monoclinic ordered Ba1.25Sr0.75ZnS3 in Pm, no. 6 by DFT (PBE) -> E_f -1.7 eV/atom
tetragonal ScSi2TaO8 in I-4m2, no. 119 by SevenNet-0 (machine-learned potential) -> C44 85.53 GPa
WTe2 in Pmn21 by DFT-LDA -> electronic density of states near the Fermi level (within about 0.4 eV) 0.269 states/eV per atom
monoclinic In2MgAs in Cm, no. 8 by WC -> electronic density of states near the Fermi level (within about 0.4 eV) 0.273 states/eV per atom